[B3LYP-D4/C-PCM] first saddle point for oxidation of the Ga-P bond of Ga(OH)2(H2O)-PH2, a cluster model of GaP, by H2O2 in water, 1 further explicit water, etchant at 1 mol/L, multistep oxidation; at this point: Ga-O forms: Ga–P distance to the leaving group = 2.334 angstrom, imaginary frequency magnitude = 64 cm-1, forming Ga–O bond distance = 3.005 angstrom, bond angle between the attacking and departing groups = 83 deg